Task: estimate the HSE06 ΔSCF on r²SCAN+rVV10 geometries result for a surface O atom (bonded to 2 Hf, and to C of the adsorbate; 0.9 Å below the adsorbate-free surface's top heavy atom) beside intact adsorbed butanal on hydroxylated monoclinic HfO2(-111), with 2.3 terminal OH and 2.3 bridging OH per nm² (coverage 0.76 per nm²) (remark: its lab check passed, but had no case like this; a bond of the surface opens).
Answer: O 1s BE (vs. E<sub>vac</sub> of the adsorbate-free surface, one-point calibration to experiment) 536.34 eV and XPS chemical shift of O 1s from the substrate component 1.15 eV

Q: What does r²SCAN ΔSCF on r²SCAN+rVV10 geometries give for a surface O atom (bonded to H and Ga, and to Mo of the adsorbate; 0.4 Å below the adsorbate-free surface's top heavy atom) beside the adsorbed product of the step O-H* + MoO2Cl2 → O-MoO2Cl* + HCl on amorphous InGaZnO<sub>4</sub> surface with OH at an areal density of 6.9 nm⁻² (adsorbed at a surface density of 0.86 × 10¹⁴ per cm²) (remark: its lab check passed, but had no case like this; one small patch, and a learned potential made the glass; the surface is metastable, as it has a lower form; the product may have lower forms)?
A: The O 1s BE (vs. E<sub>vac</sub> of the adsorbate-free surface, one-point calibration to experiment) is 537.14 eV, the XPS chemical shift of O 1s from the substrate component is 2.60 eV, the initial-state O 1s chemical shift referenced to the substrate signal is 1.23 eV and the O 1s XPS shift due to final-state effects, measured from the substrate's own peak is 1.37 eV.

Q: What does PBEsol ΔSCF on r²SCAN+rVV10 geometries give for a surface O atom (bonded to Si, and to C of the adsorbate; 1.8 Å below the adsorbate-free surface's top heavy atom) beside reacted C2H4 (inserted into a surface Si-O bond) on dehydrated amorphous SiO<sub>2</sub> with strained, exposed Si sites and 1.4 free OH/nm² (adsorbed at a surface density of 0.69 × 10¹⁴ per cm²) (remark: its lab check passed, but had no case like this; one small patch, and a learned potential made the glass; the surface is metastable, as it has a lower form; other products may be lower)?
A: The O 1s BE (vs. E<sub>vac</sub> of the adsorbate-free surface, one-point calibration to experiment) is 538.04 eV and the XPS chemical shift of O 1s from the substrate component is -0.13 eV.

Task: estimate the HSE06 ΔSCF on r²SCAN+rVV10 geometries result for an O atom (in CH4AlO; bonded to H and Al; accepting an H bond from O) of the adsorbed product of the step O-AlMe2* + H2O → O-AlMe(OH)* + CH4 (earlier: AlMe3 monomer binds at O-H and loses Me as CH4) on hydroxylated α-Al2O3(0001), with 15.3 bridging OH per nm² (coverage 0.73 per nm²) (remark: its lab check passed, but had no case like this; the product may have lower forms).
Answer: O 1s BE (vs. E<sub>vac</sub> of the adsorbate-free surface, one-point calibration to experiment) 535.17 eV and XPS chemical shift of O 1s from the substrate component 1.01 eV